DFT results

| Compound | Symmetry | Functional | Result |
|---|---|---|---|
| lithium manganese oxide (LiMn₆O₁₂) | P2/m | HSE06 hybrid DFT | ρ_calc 5.09 g cm⁻³; ΔE vs. competing phases 94 meV atom⁻¹ |
| vanadium beryllium phosphide (V₂BeP) | P2₁/m | r2SCAN meta-GGA | V/N 11.3 Å³ per atom |